DFT-r2SCAN run on TiIn [Pmma] finished: In quadrupolar coupling constant C_Q (absolute value) = 94.9 MHz, In NQR frequency ν_NQR (highest line) = 15.3 MHz